Simulation summary

At the HSE06 + one-dimensional multiphonon theory level, a Zn-on-La substitution in hexagonal La2O3 [P-3m1, No. 164] (overall spin moment 0 μB when the defect charge is -1, 1 μB when it is -2) (remark: one charge is never the lowest (negative U); one vibration describes it poorly; from an extrapolated curve; other routes probably dominate; such values missed their lab check badly, and real capture can be far faster) shows a direct multiphonon capture cross-section at 300 K (electron capture at charge -1) of 2.3e-22 cm², a direct multiphonon capture cross-section at 450 K (electron capture at charge -1) of 4.8e-21 cm², a direct multiphonon capture coefficient at 300 K (electron capture at charge -1) of 2.7e-15 cm³/s and an activation energy of the capture cross-section near 300 K (electron capture at charge -1) of 0.23 eV. At the r²SCAN level, a C-on-Si substitution next to a Hf-on-Si substitution in α-quartz SiO2 (charge +1, C1 symmetry, local vibrational mode: the 2nd highest of 2) shows a share of the mode's kinetic energy (on the defect's C) of 0.69, a share of the mode's kinetic energy (on an O 1.28 Å from the defect's C) of 0.15, a share of the mode's kinetic energy (on an O 1.30 Å from the defect's C) of 0.10 and an angle of the motion from the c axis (for the defect's C) of 42 degrees. At the r²SCAN level, a Zn atom (bonded to 4 O; 2.39 Å from the defect) at interstitial H (charge +1; as a hydroxyl; nearest metals Zn at 2.4 Å, Ga at 2.5 Å, Zn at 2.6 Å, Zn at 2.8 Å and Zn at 2.9 Å) in amorphous In-Ga-Zn oxide (In:Ga:Zn = 1:3:6) (remark: not checked against measurements; a learned potential made the glass; without the cell's charged background, about 0.2 eV higher per unit of positive charge; with the core hole its sign may differ) shows an initial-state Zn 1s binding-energy shift (relative to its element's mean in the defect-free film) of 0.37 eV and an initial-state Zn 1s binding-energy shift (relative to the same atom without the defect) of 0.19 eV. At the transition-state theory on CCSD(T)//ωB97M-V level, the gas-phase reaction Ag(OEt) → Ag(OH) + C2H4 (remark: not checked against measurements) shows a log10 of the high-pressure rate constant in s⁻¹ (200 °C) of -9.0, a log10 of the high-pressure rate constant in s⁻¹ (300 °C) of -5.1 and a log10 of the high-pressure rate constant in s⁻¹ (400 °C) of -2.4. At the HSE06 level, the Re_W-V_Se defect pair in a free-standing 2H-WSe2 monolayer (remark: such values missed their lab check) shows a transition level above valence band (+1/0) of 0.42 eV, a transition level below conduction band (+1/0) of 1.65 eV, a transition level relative to the vacuum level (+1/0) of -5.05 eV, a transition level above valence band (0/-1) of 1.56 eV, a transition level below conduction band (0/-1) of 0.52 eV and a transition level relative to the vacuum level (0/-1) of -3.92 eV. At the LAK on r2SCAN geometries level, a Zn atom (neighbours O at 1.95, 1.97, 1.98 and 2.03 Å; H at 1.67 Å; nearest metal In at 3.04 Å; 1.67 Å from the defect) at interstitial H (charge 0; as H on metal; nearest metals Zn at 1.7 Å, Zn at 2.3 Å, Ga at 2.9 Å, Ga at 3.2 Å and Ga at 3.3 Å) in amorphous In-Ga-Zn oxide (In:Ga:Zn = 3:2:1) (remark: a learned potential made the glass; the structure isn't a minimum in HSE06; the isotropic part lacks core polarization; this form is never the stable one in HSE06) shows an isotropic ⁶⁷Zn hyperfine coupling of -31.1 MHz, a principal ⁶⁷Zn hyperfine value (smallest in size) of -2.6 MHz, a principal ⁶⁷Zn hyperfine value (middle in size) of -32.4 MHz and a principal ⁶⁷Zn hyperfine value (largest in size) of -58.3 MHz. At the r2SCAN-D4//ωB97X-D3(BJ) level, the splitting of a free GeFBr3 molecule into neutral GeFBr2 and Br fragments (remark: not checked against measurements) shows a bond dissociation energy at 0 K of 3.11 eV. According to transition-state theory with Eckart tunneling on ωB97M-V//ωB97X-D3(BJ), the gas-phase reaction MoO2Br2 + SiCl(OSiH3)3 → MoO2BrCl + SiBr(OSiH3)3 (second reactant: a molecular model of a chloride; surface modeled: silica) (remark: not checked against measurements) has a log10 of the reaction probability per collision (100 °C, high-pressure limit) of -23.9, a log10 of the reaction probability per collision (200 °C, high-pressure limit) of -20.6, a log10 of the reaction probability per collision (300 °C, high-pressure limit) of -18.4 and a log10 of the reaction probability per collision (400 °C, high-pressure limit) of -16.7.